DFT results

We ran PBEsol on the V_{Te}⁰ defect (site 3 of 4) in Zn₂STe (space group P3m1) (calculated in a cell of 48 atoms) and found that its average outward breathing displacement of the defect's nearest neighbours is -0.378 Å and its maximum host-atom displacement Δr_max is 0.670 Å.
When a neutral Ge-on-C antisite (next to 1 C) in GeSi8C3 (space group Pmm2) (24-atom cell) is calculated with r²SCAN (remark: doubtful: the result may have an error that comes from the set-up or the analysis), the average outward breathing displacement of the defect's nearest neighbours is 0.302 Å.
When the v_{V}⁰ defect in KVCl₆ (space group F4̄3m) (calculated in a cell of 32 atoms) is calculated with r²SCAN, the average outward breathing displacement of the defect's nearest neighbours is -0.085 Å and the maximum host-atom displacement Δr_max is 1.829 Å.
When a neutral C vacancy (site 2 of 2) in Zr8Ge2C3N3 (space group P-3m1) (48-atom cell) is calculated with r²SCAN, the average outward breathing displacement of the defect's nearest neighbours is 0.081 Å and the maximum host-atom displacement Δr_max is 0.112 Å.